Computed values

compound; symmetry; case; theory; nearest He–Ti separation [Å]; nearest He–Si separation [Å]
titanium disilicide (TiSi2); Fddd, No. 70; He interstitial defect (He(i)), another low site, He next to 2 Ti and 1 Si, 1.34 Å from the nearest ideal Si site; DFT (r2SCAN); 1.75; 2.02